DFT results

| Crystal | Symmetry | Theory | Result |
|---|---|---|---|
| HgIF | P21/m | r2SCAN+rVV10 | average QTAIM charge of Hg 0.90 e; average QTAIM charge of I -0.19 e; average QTAIM charge of F -0.71 e |
| orthorhombic NiPt<sub>2</sub>Y<sub>2</sub> | Immm, orthorhombic | r²SCAN | absolute local spin moment on Ni including SOC 0.37 Bohr magnetons; total spin magnetic moment with spin-orbit coupling 0.37 μB per formula unit |
| CsAuO2 | Cmcm | r²SCAN | atomic volume 25 Å3/atom |
| orthorhombic Mn<sub>2</sub>NbO<sub>8</sub>Zr | Cmmm, orthorhombic | r2SCAN+U | C<sub>44</sub> 113 GPa; C<sub>55</sub> 66.7 GPa; C<sub>66</sub> 42.2 GPa |
| monoclinic CuF<sub>6</sub>Ge | P2<sub>1</sub>/c, monoclinic | r²SCAN | hole eff. mass (5° from [10−1]) 6.1 m0; m<sub>h</sub>* along b 20 m0; hole effective mass at 22° from the normal to the bc plane 40 m0 |
| monoclinic Ge<sub>12</sub>Ni<sub>19</sub> | C2, monoclinic | r²SCAN | C<sub>11</sub> 277 GPa; C<sub>12</sub> 142 GPa; C<sub>13</sub> 113 GPa; C<sub>22</sub> 277 GPa; C<sub>23</sub> 118 GPa; C<sub>33</sub> 259 GPa |
| tetragonal IrNiPtRu | P4mm, tetragonal | r²SCAN | volume magnetization μ<sub>0M</sub> 0.14 T; P(E<sub>F</sub>) -30 % |
| orthorhombic Se<sub>3</sub>SrZr | Pnma, orthorhombic | r2SCAN+rVV10 | Bader volume averaged over Sr sites 19.2 Å^3; Bader volume averaged over Zr sites 13.4 Å^3; Bader volume averaged over Se sites 32.0 Å^3 |
| orthorhombic Fr<sub>2</sub>Sb<sub>2</sub>Si | Ibam, orthorhombic | r2SCAN+rVV10 | enthalpy of formation -0.4 eV atom⁻¹ |
| trigonal EuF<sub>6</sub>GaLi | P-31c, trigonal | r²SCAN | in-plane (ab) electron effective mass 0.56 m0; electron effective mass along [001] 0.54 m0 |
| orthorhombic CrN<sub>4</sub>Sr<sub>3</sub> | Pmn2<sub>1</sub>, orthorhombic | r²SCAN | m<sub>h</sub>* along b 1.9 m0; a-axis hole effective mass 2.8 m0; m*<sub>h</sub>,∥c 4.0 m0 |
| tetragonal Al<sub>4</sub>Fe<sub>3</sub>Ru | P4/mmm, tetragonal | r²SCAN | C<sub>11</sub> 212 GPa; C<sub>12</sub> 120 GPa; C<sub>13</sub> 91.5 GPa; C<sub>33</sub> 345 GPa; C<sub>44</sub> 98.8 GPa; C<sub>66</sub> 137 GPa |